DFT results

HSE06 predicts that a Ga–vacancy defect pair (GaZn–VIn) in IGZO (No. 10) (Ga and Zn ordered in rows, charge -1, spin 1/2, on the In site with 6 O at a mean 2.19 Å, about Cs symmetry, nucleus: In with 6 O at 2.11 to 2.29 Å, 3.97 Å from the atom with the most spin, mean of 2 alike) (remark: the isotropic part lacks core polarization) has a principal ¹¹⁵In hyperfine value (smallest in size) of -2.38 MHz, a principal ¹¹⁵In hyperfine value (middle in size) of -3.09 MHz and a principal ¹¹⁵In hyperfine value (largest in size) of -3.16 MHz. HSE06 gives a missing In atom (VIn) in cubic indium phosphide (No. 216) (charge -1, spin 1, about C2v symmetry, nucleus: In with 4 P at 2.56 Å, 4.8 Å from the atom with the most spin, mean of 6 alike) (remark: a lower, rearranged state exists; the ground state is unsure; the isotropic part lacks core polarization) a principal ¹¹⁵In hyperfine value (smallest in size) of -6.68 MHz, a principal ¹¹⁵In hyperfine value (middle in size) of -6.80 MHz and a principal ¹¹⁵In hyperfine value (largest in size) of -7.30 MHz. HSE06 predicts that an indium–oxygen divacancy (VIn–VO) in cubic indium oxide (charge 0, spin 1/2, on the In site with 6 O at a mean 2.19 Å, about C1 symmetry, nucleus: In with 6 O at 2.09 to 2.22 Å, 2.17 Å from the atom with the most spin) (remark: this charge is never the stable one; the isotropic part lacks core polarization) has a principal ¹¹⁵In hyperfine value (smallest in size) of -100 MHz, a principal ¹¹⁵In hyperfine value (middle in size) of -103 MHz and a principal ¹¹⁵In hyperfine value (largest in size) of -111 MHz. HSE06 gives In replacing Hf (InHf) in monoclinic hafnium oxide (charge 0, spin 1/2, about C1 symmetry, nucleus: In with 7 O at 2.09 to 2.49 Å, part of the defect, 2.49 Å from the atom with the most spin) (remark: a lower, rearranged state exists; the isotropic part lacks core polarization) a principal ¹¹⁵In hyperfine value (smallest in size) of -125 MHz, a principal ¹¹⁵In hyperfine value (middle in size) of -133 MHz and a principal ¹¹⁵In hyperfine value (largest in size) of -134 MHz.